Computed values

RPBE on r²SCAN geometries predicts that one impact of a neutral 25 eV Ar atom on hydrogen-terminated silicon (100) in the 2×1 reconstruction (one H at each end of every dimer) (incident along the normal, on a line that passes 0.35 Å from H 1.4 Å above the top and 0.28 Å from Si at the top, slab at 0 K) (remark: not checked against measurements; a longer run might end differently; one trajectory, not a mean) has a reaction energy for initial slab + free projectile → relaxed slab + outgoing species at rest of 2.54 eV.